DFT results

Ru₃Ir₂Co(101̄0) (space group P3̄m1), thickness t = 4.6 Å by BEEF-vdW → magnetic moment 0.4 μB/atom
EuRhAl₄SiGe (space group I4/mmm) by PBEsol → magnetic moment 0.9 μB/atom
Fe₅Sn(101̄0) (space group P3̄m1), thickness t = 7.1 Å by HISS → magnetic moment 2.5 μB/atom
Pd₃NiCu₂ (space group P4/mmm) by HSE06 → magnetic moment 0.2 μB/atom
Ir₂BiO₆ (space group P3̄1m) by LDA (remark: not the ground state) → magnetic moment 0.2 μB/atom
NiVO₄(110) (space group C2/c), thickness t = 4.5 Å by EV93 → magnetic moment 0.2 μB/atom
MoCo₂Ni (space group I4̄m2) by HSE06 → magnetic moment 0.8 μB/atom
FeCo₅Ni₂(100) (space group I4/mmm), thickness t = 8.7 Å by HSE06 → magnetic moment 1.8 μB/atom
MgNiN (space group P4/mmm), (110) surface, 13.2 Å film by PBEsol → magnetic moment 0.0 μB/atom
Sc₂IrCo(110) (space group Fm3̄m), thickness t = 11.1 Å by BEEF-vdW → magnetic moment 0.1 μB/atom
Hf₂Co₆B, (111)-oriented slab, approximately 9 Å thick, indexed in the ordered unit cell, with Fe on the outermost Co sites by HSE06 → magnetic moment 1.1 μB/atom
orthorhombic perovskite NaCoF₃(100), thickness t = 11.2 Å by PBEsol+U (remark: not the ground state) → magnetic moment 0.6 μB/atom